crystal & system & functional & remark & result \\
\hline
(21-31) twin boundary in WC-type WC & - & PBEsol + Landauer transport & the same calculation in r2SCAN missed its lab check on pure metals' clean boundaries & specific resistance 9.66 fΩ m²; mean electron reflection probability 74.7 %; Landauer conductance per area 0.07730 ×10¹⁵ S/m² \\
fcc Cu(111) / Lu-terminated CrB-type LuSi(010) junction & stacking listed from the bottom, 6:2 coincidence supercell, up to 3% strain, close-packed rows aligned & PBEsol + Landauer transport & the same calculation in r2SCAN missed its lab check on sharp joins of pure metals; an idealized interface & specific resistance 2.93 fΩ m²; mean electron reflection probability (incident from the lower Cu) 82.1 %; mean electron reflection probability (incident from the upper LuSi) 35.1 %; Landauer conductance per area 0.1999 ×10¹⁵ S/m² \\